First-principles data

Crystal, Symmetry, Case, Method, DOS within ~0.2 eV of EF [states/eV per atom]
Ge3C, P3m1, at 12 GPa, MS2, 0.188